crystal, symmetry, case, functional, result
Ir2SrGe2(100), #139, 8.4 Å film, HISS, N(E) within ~0.2 eV of E_F 0.252 states/eV per atom
BiAu, -, "thin film exposing the (001) face, about 12 Å thick, with Ag for the outermost Au", SG4, N(E) within ~0.2 eV of E_F 0.451 states/eV per atom
CuNiPd(110), #107, 9.4 Å film, DFT (PBEsol), N(E) within ~0.2 eV of E_F 1.502 states/eV per atom; DOS spin polarization near E_F -67.80 %; largest on-site spin moment 0.688 Bohr magnetons
MoTaN(010), #8, 4.4 Å film, r2SCAN meta-GGA, N(E) within ~0.2 eV of E_F 0.459 states/eV per atom